Relaxed structures from a DFT study of perovskite BaZrO3 with 1 In for Zr and 1 interstitial H in 8 formula units; lowest arrangement found, stress-free

They can include metastable forms, forms that only their symmetry keeps from distorting, and reference structures, such as a clean host or a free molecule. Many lattices were held, and may come from another functional. Learned potentials proposed many of the starting structures, and made any amorphous part.

A crystal, started in the perovskite structure (Ba8InZr7HO24), loosely relaxed in PBEsol with the lattice free:
{"group": "Pm", "cell": {"a": 8.321, "b": 8.416, "c": 8.4, "beta": 90.03}, "sites": [["Ba", "2c", 0.505, 0.2569, 0.504], ["Ba", "2c", 0.5097, 0.2576, 0.997], ["Ba", "2c", 0.9915, 0.2658, 0.5045], ["Ba", "2c", 0.9937, 0.2616, 0.9973], ["H", "1a", 0.1541, 0, 0.497], ["In", "1b", 0.7496, 0.5, 0.7508], ["O", "1a", 0.0058, 0, 0.7026], ["O", "1a", 0.0058, 0, 0.2997], ["O", "1a", 0.2052, 0, 0.0003], ["O", "1a", 0.2734, 0, 0.5001], ["O", "1a", 0.4982, 0, 0.7781], ["O", "1a", 0.4998, 0, 0.221], ["O", "1a", 0.7148, 0, 0.4994], ["O", "1a", 0.7852, 0, 0.0019], ["O", "1b", 0.0011, 0.5, 0.2322], ["O", "1b", 0.006, 0.5, 0.7691], ["O", "1b", 0.2316, 0.5, 0.4995], ["O", "1b", 0.2705, 0.5, 0.0012], ["O", "1b", 0.4952, 0.5, 0.7301], ["O", "1b", 0.5, 0.5, 0.2704], ["O", "1b", 0.7313, 0.5, 0.0068], ["O", "1b", 0.767, 0.5, 0.4945], ["O", "2c", 0.2512, 0.2476, 0.7524], ["O", "2c", 0.252, 0.2484, 0.2477], ["O", "2c", 0.7518, 0.2433, 0.7511], ["O", "2c", 0.7522, 0.2489, 0.2504], ["Zr", "1a", 0.2514, 0, 0.7648], ["Zr", "1a", 0.2529, 0, 0.2351], ["Zr", "1a", 0.7545, 0, 0.7482], ["Zr", "1a", 0.7553, 0, 0.253], ["Zr", "1b", 0.2512, 0.5, 0.2499], ["Zr", "1b", 0.2516, 0.5, 0.7512], ["Zr", "1b", 0.7493, 0.5, 0.2505]]}

A crystal, started in the perovskite structure (Ba8InZr7HO24), loosely relaxed in PBEsol with the lattice free:
{"group": "Pm", "cell": {"a": 8.3, "b": 8.449, "c": 8.381, "beta": 90.04}, "sites": [["Ba", "2c", 0.5034, 0.2582, 0.4998], ["Ba", "2c", 0.5097, 0.2578, 0.9935], ["Ba", "2c", 0.9895, 0.2766, 0.5021], ["Ba", "2c", 0.9955, 0.2558, 0.9943], ["H", "1a", 0.0722, 0, 0.4891], ["In", "1b", 0.7489, 0.5, 0.7489], ["O", "1a", 0.0053, 0, 0.7856], ["O", "1a", 0.0053, 0, 0.2081], ["O", "1a", 0.1908, 0, 0.4958], ["O", "1a", 0.2962, 0, 0.9963], ["O", "1a", 0.4986, 0, 0.6992], ["O", "1a", 0.5007, 0, 0.2943], ["O", "1a", 0.7183, 0, 0.9982], ["O", "1a", 0.8089, 0, 0.4958], ["O", "1b", 0.0011, 0.5, 0.266], ["O", "1b", 0.0055, 0.5, 0.7302], ["O", "1b", 0.2303, 0.5, 0.9982], ["O", "1b", 0.2663, 0.5, 0.4966], ["O", "1b", 0.4952, 0.5, 0.768], ["O", "1b", 0.5, 0.5, 0.2275], ["O", "1b", 0.7348, 0.5, 0.4913], ["O", "1b", 0.7692, 0.5, 0.0033], ["O", "2c", 0.2525, 0.2476, 0.7462], ["O", "2c", 0.2541, 0.2484, 0.2466], ["O", "2c", 0.7499, 0.2429, 0.746], ["O", "2c", 0.7506, 0.2488, 0.248], ["Zr", "1a", 0.2538, 0, 0.757], ["Zr", "1a", 0.2556, 0, 0.2354], ["Zr", "1a", 0.7541, 0, 0.7449], ["Zr", "1a", 0.7548, 0, 0.2487], ["Zr", "1b", 0.2513, 0.5, 0.2457], ["Zr", "1b", 0.2519, 0.5, 0.7492], ["Zr", "1b", 0.7489, 0.5, 0.2451]]}

A crystal, started in the perovskite structure (Ba8InZr7HO24), relaxed in PBEsol with the lattice free:
{"group": "Pm", "cell": {"a": 8.323, "b": 8.415, "c": 8.392, "beta": 90.35}, "sites": [["Ba", "2c", 0.0019, 0.2493, 0.0034], ["Ba", "2c", 0.4947, 0.2379, 0.5004], ["Ba", "2c", 0.4995, 0.245, 0.0032], ["Ba", "2c", 0.9975, 0.2483, 0.497], ["H", "1b", 0.6512, 0.5, 0.4777], ["In", "1b", 0.7546, 0.5, 0.2348], ["O", "1a", 0.0019, 0, 0.2724], ["O", "1a", 0.2275, 0, 0.0002], ["O", "1a", 0.2684, 0, 0.5005], ["O", "1a", 0.4989, 0, 0.7701], ["O", "1a", 0.4991, 0, 0.2302], ["O", "1a", 0.729, 0, 0.5003], ["O", "1a", 0.7715, 0, 0.9981], ["O", "1a", 0.9995, 0, 0.7264], ["O", "1b", 0.0094, 0.5, 0.2155], ["O", "1b", 0.2134, 0.5, 0.5009], ["O", "1b", 0.2867, 0.5, 0.9996], ["O", "1b", 0.5004, 0.5, 0.7059], ["O", "1b", 0.5015, 0.5, 0.3046], ["O", "1b", 0.7047, 0.5, 0.9918], ["O", "1b", 0.7687, 0.5, 0.5003], ["O", "1b", 0.9977, 0.5, 0.7757], ["O", "2c", 0.25, 0.25, 0.7507], ["O", "2c", 0.2536, 0.2492, 0.2498], ["O", "2c", 0.7497, 0.2505, 0.7484], ["O", "2c", 0.754, 0.245, 0.2466], ["Zr", "1a", 0.2475, 0, 0.7513], ["Zr", "1a", 0.2489, 0, 0.2498], ["Zr", "1a", 0.7503, 0, 0.7504], ["Zr", "1a", 0.7507, 0, 0.2494], ["Zr", "1b", 0.2523, 0.5, 0.7486], ["Zr", "1b", 0.2546, 0.5, 0.253], ["Zr", "1b", 0.7481, 0.5, 0.7619]]}

A crystal, started in the perovskite structure (Ba8InZr7HO24), relaxed in r2SCAN+rVV10 with the lattice free:
{"group": "Pm", "cell": {"a": 8.361, "b": 8.43, "c": 8.427, "beta": 90.24}, "sites": [["Ba", "2c", 0.0014, 0.2495, 0.0035], ["Ba", "2c", 0.4942, 0.2378, 0.499], ["Ba", "2c", 0.5, 0.2458, 0.0037], ["Ba", "2c", 0.998, 0.2488, 0.4968], ["H", "1b", 0.6516, 0.5, 0.484], ["In", "1b", 0.7538, 0.5, 0.2365], ["O", "1a", 0.0013, 0, 0.2641], ["O", "1a", 0.2348, 0, 0], ["O", "1a", 0.2614, 0, 0.5002], ["O", "1a", 0.4987, 0, 0.2371], ["O", "1a", 0.4988, 0, 0.7631], ["O", "1a", 0.7356, 0, 0.5004], ["O", "1a", 0.7634, 0, 0.9983], ["O", "1a", 0.9995, 0, 0.7348], ["O", "1b", 0.0079, 0.5, 0.223], ["O", "1b", 0.2204, 0.5, 0.5006], ["O", "1b", 0.2804, 0.5, 0.9989], ["O", "1b", 0.5005, 0.5, 0.2941], ["O", "1b", 0.5016, 0.5, 0.7107], ["O", "1b", 0.7144, 0.5, 0.9927], ["O", "1b", 0.7669, 0.5, 0.5002], ["O", "1b", 0.9983, 0.5, 0.7692], ["O", "2c", 0.2502, 0.25, 0.7503], ["O", "2c", 0.2523, 0.2491, 0.2495], ["O", "2c", 0.7498, 0.2507, 0.7482], ["O", "2c", 0.7526, 0.2454, 0.2478], ["Zr", "1a", 0.2476, 0, 0.7513], ["Zr", "1a", 0.2485, 0, 0.2493], ["Zr", "1a", 0.7501, 0, 0.7503], ["Zr", "1a", 0.7504, 0, 0.2495], ["Zr", "1b", 0.2525, 0.5, 0.7481], ["Zr", "1b", 0.2538, 0.5, 0.2523], ["Zr", "1b", 0.7492, 0.5, 0.7624]]}

A crystal, started in the perovskite structure (Ba8InZr7HO24), relaxed in LDA with the lattice free:
{"group": "Pm", "cell": {"a": 8.254, "b": 8.355, "c": 8.319, "beta": 90.43}, "sites": [["Ba", "2c", 0.002, 0.2495, 0.0032], ["Ba", "2c", 0.4952, 0.2379, 0.5013], ["Ba", "2c", 0.4997, 0.2449, 0.0032], ["Ba", "2c", 0.9969, 0.2492, 0.4969], ["H", "1b", 0.6483, 0.5, 0.4716], ["In", "1b", 0.7556, 0.5, 0.234], ["O", "1a", 0.002, 0, 0.2761], ["O", "1a", 0.2242, 0, 0.0004], ["O", "1a", 0.2713, 0, 0.5009], ["O", "1a", 0.499, 0, 0.7732], ["O", "1a", 0.4994, 0, 0.2274], ["O", "1a", 0.7261, 0, 0.5003], ["O", "1a", 0.7752, 0, 0.9984], ["O", "1a", 0.9994, 0, 0.7228], ["O", "1b", 0.0098, 0.5, 0.2146], ["O", "1b", 0.2119, 0.5, 0.5011], ["O", "1b", 0.2885, 0.5, 0.0004], ["O", "1b", 0.4999, 0.5, 0.7051], ["O", "1b", 0.5031, 0.5, 0.3085], ["O", "1b", 0.7027, 0.5, 0.9918], ["O", "1b", 0.7668, 0.5, 0.4997], ["O", "1b", 0.9976, 0.5, 0.7767], ["O", "2c", 0.2499, 0.25, 0.7513], ["O", "2c", 0.2544, 0.2494, 0.2499], ["O", "2c", 0.7497, 0.2505, 0.7482], ["O", "2c", 0.7545, 0.2455, 0.2463], ["Zr", "1a", 0.2474, 0, 0.7514], ["Zr", "1a", 0.249, 0, 0.2502], ["Zr", "1a", 0.7506, 0, 0.7506], ["Zr", "1a", 0.7509, 0, 0.2496], ["Zr", "1b", 0.2521, 0.5, 0.749], ["Zr", "1b", 0.2555, 0.5, 0.2534], ["Zr", "1b", 0.7475, 0.5, 0.7607]]}
